At the r2SCAN level, Ru2PdPtO8 (ruthenium palladium platinum oxide) (Immm, No. 71) shows a formation energy of -0.87 eV/atom.

According to PBEsol, LaMoN3 (lanthanum molybdenum nitride) (Cmcm, No. 63) (remark: doubtful) has a static dielectric constant of 27.6.